Calculations on GaN in the flat-layer P6_3/mmc-type hexagonal structure (planarity imposed), 33.3% of cation sites occupied by Gd (pinned to the wurtzite polymorph's (0001) surface mesh, biaxial in-plane strain of +2%, cation disorder from a single Ga₃₂Gd₁₆N₄₈ SQS) with LDA (remark: not checked against measurements) yield an energy relative to the wurtzite film of 273.0 meV per formula unit.